Calculated properties

Task: estimate the binary-encounter-Bethe (BEB) theory on Hartree-Fock orbitals with an ωB97M-V threshold result for gaseous MoF5(OH) (name: pentafluoro(hydroxo)molybdenum) (remark: not checked against measurements; Hartree-Fock's electronic state may differ from DFT's).
Answer: total cross section for ionization by electron impact at 15 eV 0.0479 Å², total cross section for ionization by electron impact at 20 eV 0.585 Å², total cross section for ionization by electron impact at 30 eV 3.33 Å², total cross section for ionization by electron impact at 50 eV 6.68 Å², total cross section for ionization by electron impact at 70 eV 8.26 Å² and total cross section for ionization by electron impact at 100 eV 9.16 Å²

Task: estimate the binary-encounter-Bethe (BEB) theory on Hartree-Fock orbitals with an ωB97M-V threshold result for gaseous BrF2 (name: bromine difluoride) (remark: not checked against measurements).
Answer: total cross section for ionization by electron impact at 15 eV 0.185 Å², total cross section for ionization by electron impact at 20 eV 0.884 Å², total cross section for ionization by electron impact at 30 eV 2.51 Å², total cross section for ionization by electron impact at 50 eV 4.24 Å², total cross section for ionization by electron impact at 70 eV 4.92 Å² and total cross section for ionization by electron impact at 100 eV 5.16 Å²

Q: What does binary-encounter-Bethe (BEB) theory on Hartree-Fock orbitals with an ωB97M-V threshold give for gaseous CF3CH2CHF2 (name: 1,1,1,3,3-pentafluoropropane) (remark: not checked against measurements; its ionization threshold is unsure)?
A: The total cross section for ionization by electron impact at 15 eV is 0.101 Å², the total cross section for ionization by electron impact at 20 eV is 0.806 Å², the total cross section for ionization by electron impact at 30 eV is 3.65 Å², the total cross section for ionization by electron impact at 50 eV is 7.26 Å², the total cross section for ionization by electron impact at 70 eV is 8.88 Å² and the total cross section for ionization by electron impact at 100 eV is 9.69 Å².